With ωB97M-V/C-PCM//B3LYP-D4, we obtain for the aqueous cleavage of the Si-Cl bond of Si(SiH3)3-Cl (a cluster model of silicon after a halogen's etch) by water (helped by NH3) (3 further explicit waters, etchant at 1 mol/L, associative path) (remark: this method missed its lab check; rough, as its top isn't a saddle) a Gibbs energy barrier at 25 °C (largest rise from the reactants or any minimum reached first) of 34.0 kJ/mol and a log10 of the Eyring rate per bond in s⁻¹ (25 °C, 1 mol/L of etchant) of 6.8.
With transition-state theory on rev-vdW-DF2//r²SCAN+rVV10, we obtain for bis(ethylbenzene)molybdenum adsorbed on a full inhibitor layer of aniline (bound by aniline → C6H6N* + ½ H2; 2.6 per nm²) on bare (110) face of molybdenum (1.54 nm² supercell, gas pressure 10 Pa) (remark: not checked against measurements; a structure isn't fully relaxed; with estimated vibrations) a log10 of the equilibrium fractional coverage by the intact molecule, ignoring reactions (250 °C) of -7.7.
With harmonic transition-state theory on rev-vdW-DF2, we obtain for the surface reaction cyclo[CH₂CH₂CH₂CH₂CH₂]* → cyclo[CH₂CH₂CH₂CH₂CH]* + H* on a CsCl-type RuSi(110) surface terminated by both Ru and Si (remark: this method missed its lab check on barriers) a log10 of the forward rate constant in s⁻¹ (200 °C) of 2.3, a log10 of the forward rate constant in s⁻¹ (300 °C) of 4.1, a log10 of the forward rate constant in s⁻¹ (400 °C) of 5.4, a log10 of the backward rate constant in s⁻¹ (300 °C, per site at unit coverages) of 9.0 and a log10 of the reaction probability per collision from the gas (300 °C) of -7.4.
With transition-state theory with Eckart tunneling on ωB97M-V//ωB97X-D3(BJ), we obtain for the gas-phase ligand-exchange reaction MoO₂Br₂ + SiH₂Cl₂ → MoO₂BrCl + SiH₂BrCl (remark: not checked against measurements) a log10 of the reaction probability per collision (100 °C, high-pressure limit) of -20.5, a log10 of the reaction probability per collision (200 °C, high-pressure limit) of -17.3, a log10 of the reaction probability per collision (300 °C, high-pressure limit) of -15.3 and a log10 of the reaction probability per collision (400 °C, high-pressure limit) of -13.8.
Calculations on the gas-phase reaction AlEt3(OMe2) → AlEt3 + Me2O with ωB97M(2)//PBE0-D3(BJ) (remark: this method missed its lab check) yield a bond dissociation enthalpy at 298 K of 83.8 kJ/mol.
Calculations on a substitutional nitrogen impurity (N_O) in amorphous In-Ga-Zn-O of composition In:Ga:Zn = 2:3:1 (O site originally coordinated by two Ga at 1.85 and 2.02 Å and one In at 2.09 Å) with DFT (r2SCAN) (remark: a learned potential made the glass; not checked against measurements, and a related check on crystals missed; the RPA puts such levels lower in energy; one site in one model; includes a lasting rearrangement of the glass) yield a transition level below conduction band (+1/-1) of 0.40 eV.
With DFT (r2SCAN), we obtain for S at the Σ11 (332)[1-10] symmetric tilt grain boundary in fcc Cu (most stable site, one solute atom per 1.20 nm²) a shortest S-Cu distance from the solute of 2.23 Å, a Bader charge of the S solute of -0.83 e and a Voronoi volume of the S solute of 10.3 Å³.
With binary-encounter-Bethe (BEB) theory on Hartree-Fock orbitals with an ωB97M-V threshold, we obtain for gaseous Mo(CO)6 (name: hexacarbonylmolybdenum) (remark: not checked against measurements; its ionization threshold is unsure; Hartree-Fock's electronic state may differ from DFT's) a total electron-impact ionization cross section at 10 eV of 0.838 Å², a total electron-impact ionization cross section at 12 eV of 1.82 Å², a total electron-impact ionization cross section at 15 eV of 3.05 Å², a total electron-impact ionization cross section at 20 eV of 5.63 Å², a total electron-impact ionization cross section at 30 eV of 11.8 Å² and a total electron-impact ionization cross section at 50 eV of 17.7 Å².
With r²SCAN+rVV10, we obtain for a surface Ru atom (bonded to 6 Al and 4 Ru, and to F of the adsorbate; level with the adsorbate-free surface's top heavy atom) beside intact adsorbed TiF4 on pristine RuAl (110) facet (adsorbate coverage of 1.00 per nm²) a shortest bond length Ru-Al of 2.55 Å, a longest bond length Ru-Al of 2.65 Å, a shortest bond length Ru-Ru of 2.95 Å, a longest bond length Ru-Ru of 3.06 Å and a bond length Ru-F (to the adsorbate) of 2.18 Å.
With r²SCAN with HSE06 band edges, we obtain for a Cl-for-O substitution (Cl(O)) in sinoite (disilicon dinitride oxide) (chemical potentials referenced to the elemental phases) (remark: not converged with the cell's size; not checked against measurements) a formation energy with Fermi level in mid gap of 4.89 eV and a most stable charge with Fermi level in mid gap of 1 e.
With DFT-PBEsol, we obtain for a coherent, periodic multilayer of rock-salt-type MgO and BeO with layers parallel to (110) (3 and 1 cation planes in turn, stress-free, space group Pm, pseudocubic axes a ≤ b, single domain at 0 K and fixed strain) (remark: not checked against measurements; r2SCAN+rVV10 misses the rise in permittivity seen in real (Be,Mg)O films) a lowest principal static permittivity of 8.48, a middle principal static permittivity of 9.06 and a highest principal static permittivity of 11.1.
With CCSD(T)//ωB97X-D3(BJ), we obtain for the gas-phase dissociative electron attachment e⁻ + GeH2(NCMe) → GeH(NCMe) + H⁻ (NCMe: acetonitrile) (remark: not checked against measurements) a thermochemical threshold energy at 0 K of 2.23 eV.
With r²SCAN+rVV10//rev-vdW-DF2, we obtain for splitting of CH₂NH* into co-products CH₂* and NH* on the (0001) face of ruthenium (remark: the same calculation in rev-vdW-DF2 missed its lab check) an activation barrier from the adsorbed reactant of 1.07 eV and an energy of the transition state relative to the gas-phase reactant of -1.07 eV.
With r²SCAN+rVV10, we obtain for the reaction O-H* + WF6 → O-WF5* + HF at a full inhibitor layer of acetic acid (bound by AcOH + OH* → C2H3O2* + H2O; 3.4 per nm²) on amorphous SiO₂ surface bearing 4.1 OH groups per nm² (1.45 nm² of surface per supercell) (remark: one patch of a glass that a learned potential made; the slab has a lower form) a Bader charge of the reacting O atom at the transition state of -1.42 e, a Bader charge of the reacting H atom at the transition state of 0.70 e, a Bader charge of the reacting W atom at the transition state of 3.45 e and a Bader charge of the reacting F atom at the transition state of -0.70 e.
With transition-state theory on r²SCAN-D4//PBE0-D3(BJ), we obtain for the gas-phase reaction PH2(NHtBu) → PH + tBuNH2 (remark: not checked against measurements; the products need a change of spin) a log10 of the high-pressure rate constant in s⁻¹ (200 °C) of -10.4, a log10 of the high-pressure rate constant in s⁻¹ (300 °C) of -6.3 and a log10 of the high-pressure rate constant in s⁻¹ (400 °C) of -3.4.
With PBEsol on rescaled r²SCAN geometries, we obtain for a freestanding 0.7 nm thick membrane with (110) surface orientation, made of titanium aluminide (P4/mmm, #123) (indices of the four-atom cell, 5 atomic layers, both faces Al-terminated, 300 K, current along [001]) (remark: not checked against measurements; functionals differ widely on its moments) a ballistic conductance per width (Fermi level shifted by -0.2 eV) of 3.87 G₀/nm, a ballistic conductance per width (Fermi level shifted by -0.1 eV) of 4.23 G₀/nm, a ballistic conductance per width (Fermi level shifted by +0.1 eV) of 6.47 G₀/nm and a ballistic conductance per width (Fermi level shifted by +0.2 eV) of 7.17 G₀/nm.